Calculations on CuAu-type LiBi with DFT (PBEsol) yield an E_form of -0.40 eV per atom.

With DFT (r2SCAN), we obtain for tetragonal HfFe2In (P4/mmm) a calculated E_gap of 0.00 eV.